Calculated properties

crystal	system	theory	largest angle subtended at Sb by Cl and O [deg]
gaseous SbCl3(OMe2)	name: trichloro(dimethyl ether)antimony	ωB97X-D3(BJ)	172